Calculated properties

ZrV3S5Te3 in P3m1, on the lattice of ZrMo3S5Te3 by HSE06+D3(BJ) -> computed electronic band gap 0.0 eV
HgInGa₄S₈ in No. 111 by BEEF-vdW -> computed electronic band gap 0.0 eV
C15H10Se2 in P-1 by LDA -> computed electronic band gap 0.9 eV
FeCo₂Pb in No. 225, constrained to the FeCo₂Ga lattice by r2SCAN+SOC -> computed electronic band gap 0.0 eV
ScInB2O6 in R-3 by GW (G0W0 from r2SCAN) -> computed electronic band gap 6.5 eV
Sr₂MgSn₃ in No. 8 by optB88-vdW -> computed electronic band gap 0.0 eV
Ag₂NiAu in No. 123, 3 GPa by HISS+SOC -> computed electronic band gap 0.0 eV
Pd₇Sn₃ in No. 12, (001)-plane biaxial strain: +3%, cell clamped out of plane by HSE -> computed electronic band gap 0.0 eV
GaAl2P3 in Cc by DD-PBE0 -> computed electronic band gap 2.2 eV
SeO₂ in No. 19, +2.4% [100]/[001] shear strain by HSE06+D3 -> computed electronic band gap 4.7 eV
Na2Cr2O7 in C2/m by r²SCAN -> computed electronic band gap 2.5 eV
NaInHfF₆ in No. 149, +2% (101̄0) biaxial strain by HSE -> computed electronic band gap 5.7 eV
Mo₂MnS₂Se₄ in No. 156 by PBEsol+DMFT (remark: not the ground state) -> computed electronic band gap 0.0 eV
Sm₂CN₂O₂ in No. 164 by OFR2 -> computed electronic band gap 0.0 eV
NaHg₂GaS₄ in No. 5 by GW (G0W0 from HSE06) -> computed electronic band gap 2.1 eV
BaPb3S4 in P4/mmm by MS0 -> computed electronic band gap 1.2 eV
zircon-type LuPO4 in I41/amd by r²SCAN -> computed electronic band gap 6.9 eV; vs experiment: band gap = 8.27 eV (approximate)
Se₂Cl in No. 12 by B1WC -> computed electronic band gap 1.4 eV
Zr₃TiSb₄ in No. 187, P6̄m2 atomic arrangement with 0% mixed pairs by r²SCAN -> computed electronic band gap 0.0 eV
WPt₆Zn in No. 123 by GGA-PBEsol -> computed electronic band gap 0.0 eV
In₇GaSe₅S₃ in No. 156 by optB86b-vdW -> computed electronic band gap 0.4 eV
Bi₂WO₆ in No. 12 by DD-RSH-CAM -> computed electronic band gap 3.5 eV
TiAl₂ in No. 65, +4.5% [001]/[010] shear strain by PBEsol+DMFT -> computed electronic band gap 0.0 eV
Ti5Pb3 in P63/mcm, -1.2% uniaxial strain along [0001] by vdW-DF -> computed electronic band gap 0.0 eV